First-principles data

Calculations on Cd2Hg2SSeTe2 [No. 35] with PET-OMAD-S (machine-learned potential) yield a Hill-averaged shear modulus G_H of 12.39 GPa, a VRH-averaged elastic modulus E of 34.13 GPa, a frequency of the highest optical mode at Γ in the computed cell of 246.0 cm^-1, a Cd4SSeTe2–Hg4SSeTe2 mixing energy (P-42m endmembers as reference) of 3.789 meV/atom, an isotropic Poisson ratio (VRH) of 0.377 and a speed of sound (longitudinal, polycrystalline) of 3.048 km s⁻¹.
Calculations on HfTiBS [No. 164] with r2SCAN yield a N(E) within ~0.2 eV of E_F of 0.445 states/eV per atom.